[LAK on r²SCAN geometries] amorphous ternary oxide containing gallium and zinc in a mole ratio of 2 to 1, Ga atom (neighbours O at 1.87, 1.89 and 1.93 Å; nearest metal Ga at 2.98 Å; 3.31 Å from the defect) with the most spin in its sphere at an O vacancy holding one H (charge 0; as H on metal; the missing O was bonded to 2 Ga and 1 Zn; nearest metals Ga at 1.8 Å, Ga at 1.9 Å, Zn at 3.3 Å, Ga at 3.3 Å and Ga at 3.3 Å) (remark: a learned potential made the glass; the structure isn't a minimum in HSE06; it may ionize in a larger cell; this form is never the stable one in HSE06): Ns↑ − Ns↓ in the atom's PAW sphere = 0.164 electrons, np↑ − np↓ within the atomic PAW sphere = 0.094 electrons, d-projected spin population within the atomic PAW sphere = 0.002 electrons
[rev-vdW-DF2] Al(Me-amd)(C2H5)2 on the Al/Sc-terminated Al3Sc(111) surface, Me-amd: N,N'-dimethylacetamidinate (remark: this method missed its lab check on binding energies): G_ads (harmonic), 10 Pa, 200 °C = 0.21 eV
[HSE06 ΔSCF on r²SCAN+rVV10 geometries] bare Ge(100), with buckled dimers (p(2×2)), N atom (in C2H6N; bonded to 2 C, and to Ge of the surface) of the adsorbed product of the step Zr(NMe2)4 → Zr(NMe2)3* + NMe2*, coverage 0.78 per nm² (remark: its lab check passed, but had no case like this; the product may have lower forms): N 1s core ionization energy (relative to the vacuum level of the surface with no adsorbate, calibrated using one experimental peak) = 402.58 eV
[r²SCAN with HSE06 band edges] zircon-type ZrSiO4, Cd at the Zr position (Cd_Zr), chemical potentials referenced to the elemental phases (remark: not checked against measurements): formation energy with the Fermi level at midgap = 8.39 eV, ground-state defect charge for EF − EV = Eg/2 = -2 e
[rev-vdW-DF2] Ru(C5H7O2)3 adsorbed on O-modified Ru(10-15) (5.9 O adatoms per nm²), 1.69 nm² cell, acac: acetylacetonate (remark: this method missed its lab check on clean surfaces; the layer rearranges into a higher form than its reference, and a lower one may exist; the search may have missed a lower arrangement of the layer): Ead (negative = bound) = -3.16 eV, ΔΔE_ads vs. clean surface (positive = weaker binding) = 2.44 eV
[r²SCAN+rVV10] 0°-aligned (parallel) bilayer of MgBr2 on its sliding path from AbC–AbC to AbC–BcA stacking, site letters run upward through the stack, cations lowercase and anions uppercase: a (fixed at the monolayer value) = 3.821 angstrom
[RPBE on r²SCAN geometries] single interstitial In atom in a-Ta4N5, largest interstitial voids as initial sites, relaxed, arithmetic mean over sites (remark: the same calculation in r2SCAN missed its lab check; a learned potential made the glass; other atoms move most in some hops; single hops understate the barrier to diffusion): lowest barrier for a single hop = 1.55 eV
[optB88-vdW//rev-vdW-DF2] dissociation of adsorbed SiH3Cl into adsorbed SiH2Cl and adsorbed H on Ni-terminated δ-Ni2Si(100), axes ordered b < a < c, at a PF3 precoverage of 2.9 nm⁻², cell cross-section 1.05 nm^2 (remark: the same calculation in rev-vdW-DF2 missed its lab check on clean surfaces' barriers; the layer rearranges into a higher form than its reference, and a lower one may exist): reverse activation barrier from the separately adsorbed products = 0.25 eV
[hybrid DFT (HSE06)] wurtzite ZnO with indium substituted on 8.33% of cation sites and a compensating cation-vacancy concentration of 4.17% of cation sites, cell and ions relaxed to zero stress, single Zn42In4O48 SQS cell (remark: not checked against measurements): a = 3.288 angstrom, lattice constant c = 5.219 angstrom
[optB88-vdW//rev-vdW-DF2] SiF4* → SiF3* + F* on Si-terminated IrSi(011) (b < a < c) with 5.1 Cl nm⁻² preadsorbed, cell cross-section 1.57 nm^2 (remark: not checked against measurements): reaction energy E_rxn, non-interacting separate adsorbates = 0.12 eV
[DFT (r2SCAN)] theta-alumina [C2/m, No. 12], Cr_i diffusion, path: the lowest for long-range travel along one line, charge 0 (remark: a rival form or path lies close; not checked against measurements): pressure derivative of the migration barrier, dE_m/dP = -0.2 Å3
[optB88-vdW on rev-vdW-DF2 geometries] bare Co(0001), ordered monolayer of the alcohol C10H5F17O (R-OH → RO* + ½ H2, R = 1H,1H,2H,2H-perfluorodecyl), 3.17 molecules per nm², 1 per cell (remark: not checked against measurements): monolayer formation energy per molecule from the uncoated substrate and the vapor (negative values favorable) = -1.95 eV
[TASK] V_O–F complex near the o-Hf0.5Zr0.5O2(100)/a-SiO2 interface, 1.9 Å from interface 1 on the amorphous SiO2 side (remark: one site in one model; a metastable level in HSE06; the same calculation in HSE06 missed its lab check): Et − EV (+1/0, o-Hf0.5Zr0.5O2) = 4.12 eV, Et − EV (0/-1, o-Hf0.5Zr0.5O2) = 1.38 eV
[r²SCAN+rVV10//rev-vdW-DF2] reaction Co(Me-amd)2* → Co(Me-amd)* + Me-amd* on Si-terminated CoSi2(111) precovered with 8.1 H per nm², 1.49 nm² cell, Me-amd: N,N'-dimethylacetamidinate (remark: the same calculation in rev-vdW-DF2 missed its lab check on clean surfaces' barriers; it may split as it lands; the layer has a lower arrangement that the search missed; the saddle has no imaginary mode on a rigid slab; may be bound too weakly, as this method favours another spin): intrinsic activation energy of the surface step, from the adsorbed reactant = 0.44 eV
[LAK] Al_Zr in the TiN(001)/a-ZrO2/TiN(001) stack with 5.2 excess O per nm², site coordinated to 1 N and 6 O, 2.5 Å from the electrode's surface plane at interface 1, 8.6×10¹³ cm⁻² (remark: one site in one model): electrons donated by the defect to the electrode (Bader) = -0.40, Bader charge on Al = 2.59 e
[PBEsol on rescaled r²SCAN geometries] CuAl2 (copper dialuminide) [I4/mcm, No. 140], freestanding 1.1-nm-thick (100)-oriented thin film, atomic layers: 11, termination: Al on both faces, as-cut spacing to next Al layer: 1.09 Å, adsorbate: ordered F on top face, coverage: 3.5 atoms/nm², temperature: 300 K, transport direction: [010] (remark: not checked against measurements; partly reconstructed from the ideal cut): ballistic conductance per unit width = 10.4 G₀/nm, ballistic conductance per unit cross-sectional area = 0.729 ×10¹⁵ S/m², specific ballistic conductance (G/A) divided by its bulk value = 0.763, ratio of electrical conductivity to that of the bulk for a common constant relaxation time = 0.597, ballistic conductance normalized to the clean-film value in the same crystallographic direction = 0.815
[HSE06-D3(BJ)//r²SCAN+rVV10] (2×1)-reconstructed Si(100) carrying one F on every dimer atom, etch step (*Si)2(*SiF)SiF + Br(g) → (*Si)2SiBrF + *SiF• (Br• breaking the Si-Si dimer bond), 1.18 nm^2 surface supercell (remark: not checked against measurements; without the halogen atom's spin-orbit coupling): ΔE from the separated reactants to the product = -1.70 eV
[PBEsol on r²SCAN geometries] ZrSi2 (zirconium disilicide) [Cmcm, No. 63], K at the Si position (K_Si), lowest-energy inequivalent site, rich limits bounded by the elemental phases or spontaneous vacancy formation, competing compounds not considered (remark: not checked against measurements): defect formation energy of dissolved K, Zr-rich chemical potentials, bulk K reference = 3.22 eV, defect formation energy of dissolved K, Si-rich chemical potentials, bulk K reference = 4.36 eV
[DFT (r2SCAN)] a-InGaZnO4 at a low density of 5.24 g/cm³, O atom (bonded to 1 In and 2 Ga; 3.73 Å from the defect) at an O vacancy with one H 3.7 Å away (charge -1; as H on metal; the missing O was bonded to 1 In and 2 Zn; the metals nearest to the vacant site are In at 1.7 Å, Zn at 1.8 Å, Zn at 1.9 Å, Zn at 2.5 Å and Zn at 3.2 Å) (remark: such values missed their lab check; a learned potential made the glass; metals trap two of the electrons, and in HSE06 such forms are almost never as stable as charge +1): ¹⁷O quadrupolar coupling constant C_Q = -5.09 MHz, η (EFG) = 0.29
[harmonic transition-state theory on RPBE//rev-vdW-DF2] O loss from MoOCl4* to give MoCl4* and O* on the Si-terminated (110) facet of Mo3Si already carrying 7.4 Cl adatoms per nm², cell cross-section 1.35 nm^2 (remark: the layer rearranges into a higher form than its reference, and a lower one may exist; may be too fast, as any rise to the separated fragments isn't counted; the reactant is unbound in this method, so this means little): lg(k_fwd/s⁻¹) at 200 °C = -18.3, lg(k_fwd/s⁻¹) at 300 °C = -13.2, lg(k_fwd/s⁻¹) at 400 °C = -9.7
[DFT (r2SCAN)] aluminum diffusion along the Σ11 (113)[1-10] symmetric tilt grain boundary in face-centered cubic iridium (remark: this method missed its lab check): sum of migration energy along [1-10] and any defect formation energy = 2.64 eV, sum of migration energy along [33-2] and any defect formation energy = 3.81 eV, activation energy in the easiest direction minus the bulk value = -1.47 eV, activation enthalpy of s·δ·Dgb relative to volume diffusion, lowest-energy direction = -1.68 eV
[rev-vdW-DF2] bilayer of HfSSe (Se-Hf-S from the bottom) on HfSSe (S-Hf-Se from the bottom) in AbC BcA stacking, site letters run upward through the stack, cations lowercase and anions uppercase (remark: not checked against measurements; sensitive to the choice of valence shells): stacking energy relative to AbC AbC = 28.97 meV per unit cell, interlayer distance between facing atomic planes = 3.193 angstrom
[DFT (r2SCAN)] Ti2CN [I41/amd, No. 141], Fe diffusion by exchange with a vacancy, atomically ordered alloy, impurity substituting for titanium and paired with a vacant titanium site (remark: this method missed its lab check; diffusion in real samples may be far faster): diffusion activation energy at the equilibrium vacancy concentration, bulk Ti reference = 9.39 eV
[r²SCAN ΔSCF on r²SCAN+rVV10 geometries] bare anatase TiO2(101), N atom (bonded to 3 F, and to Ti of the surface) of intact adsorbed NF3, coverage 0.86 per nm² (remark: not checked against measurements; at best metastable, as a reacted form is lower; less sure, as electrons probably drifted into a level that the hole pulls down): N 1s CLS relative to N coordinated to 3 F in an isolated NF3 molecule = -1.03 eV, final-state effect on the N 1s core-electron binding energy shift from N bonded to 3 F in gaseous NF3 = -2.02 eV
[DFT-PBEsol] α-cristobalite SiO2(101) surface with 4.9 single silanol groups per nm², band of the bend of CH bonded to two C and Ru (mixed with the C-C stretch of CH bonded to two C and Ru; the highest in wavenumber of 5 such; 2 modes per cell) at the reacting site before the step O-Ru(C5H5)* + H2O → O-Ru(OH)* + CpH (earlier: RuCp2 binds at O-H and loses Cp as CpH), supercell cross-section 1.6 nm² (remark: not checked against measurements): out-of-plane IR intensity per cell = 0.7 km/mol
[DFT (r2SCAN)] amorphous In-Ga-Zn oxide (In:Ga:Zn = 2:1:2), Zn atom (bonded to 4 O; 2.36 Å from the defect) at two interstitial H from a split H2 (charge 0; as one H on metal and a hydroxyl; the metals nearest to either H are In at 1.9 Å, Zn at 2.4 Å, Zn at 2.4 Å, Zn at 2.5 Å and Zn at 2.5 Å) (remark: not checked against measurements; a learned potential made the glass; with the core hole its sign may differ): initial-state Zn 1s binding energy relative to the average for zinc in the defect-free film = -0.26 eV, initial-state contribution to the Zn 1s binding energy shift, referenced to the same atom with no defect present = 0.20 eV
[DFT (r2SCAN)] amorphous InGaZnO_x (In/Ga/Zn molar ratio 3/1/1), O atom (neighbours Ga at 1.82 Å (which has 4 O), Ga at 2.04 Å (6 O), In at 2.17 Å (4 O); 4.14 Å from the defect) at an O vacancy holding one H (charge 0; as H on metal; the missing O was bonded to 2 In and 2 Zn; nearest metals Zn at 1.9 Å, In at 2.3 Å, In at 2.3 Å, Zn at 2.5 Å and Zn at 3.1 Å) (remark: a learned potential made the glass; it may ionize in a larger cell; this form is never the stable one in HSE06): Ns↑ − Ns↓ in the atom's PAW sphere = 0.009 electrons, np↑ − np↓ within the atomic PAW sphere = 0.054 electrons
[HSE06 on r²SCAN geometries] C-doped BP (F-43m, 3.12% of B sites substituted, 1.3×10²¹ cm⁻³), neutral dopants in a periodic supercell, undoped r2SCAN lattice parameters, without SOC (remark: this method missed its lab check): calculated Eg(charged) − Eg(neutral) for the undoped host with as many extra electrons in jellium = -0.033 eV, electron optical effective mass (undoped host, same electron concentration, jellium background) = 0.407 m0, Drude plasma frequency of the pristine host with the same electron concentration and a uniform compensating background = 2.13 eV
[ωB97M-V/C-PCM//B3LYP-D4] aqueous-phase scission of the aluminum–phosphorus bond in AlCl2(H2O)-PH2 (a molecular model for AlP) by the OH⁻ ion, hydrolysis in 1 M etchant with 3 extra explicit solvent waters (remark: this method missed its lab check; a lower path may exist; the metal has fewer neighbors than in many solids, so may react far more easily than its film; the metal may hold too few waters; ωB97M-V's barriers on metals are below measured ones): overall free-energy barrier ΔG‡ (25 °C, largest climb from the reactants or any earlier minimum) = 40.6 kJ mol⁻¹, lg(k/s⁻¹) per bond from Eyring theory at 25 °C and c(etchant) = 1 mol/L = 5.7
[r²SCAN-D4//ωB97X-D3(BJ)] gas-phase proton-transfer reaction SiF4 + HBr → SiBrF3 + HF: ΔrH(298 K) = 67.5 kJ mol⁻¹
[DD-PBE0] oxygen vacancy in amorphous indium–zinc oxide (In:Zn atomic ratio 1:2) (remark: a learned potential made the glass; not checked against measurements): SD across samples of the long-range migration barrier (from the deepest site), charge +2 = 0.15 eV
[harmonic transition-state theory on RPBE//rev-vdW-DF2] reaction HCOOH* → HCO* + OH* on Rh(111) precovered with 1.3 hfac per nm², 1.57 nm² cell, hfac: hexafluoroacetylacetonate (remark: the barrier may be too high, as the path starts above the reactants' lowest state; any barrier to entering the layer is left out): log10 of the reactive uptake coefficient at 300 °C, excluding site blocking by the layer = -11.4